Calculated properties

r²SCAN+U+rVV10 gives cubic MoKCs$_2$Br$_6$ (Fm-3m) an average volume per atom of 36.2 Å3/atom.
DFT-r2SCAN gives hexagonal In$_3$Pt$_2$PdZr$_3$ (P-62m) a (ρλ)_max (worst transport axis) of 272 ×10⁻¹⁶ Ω m².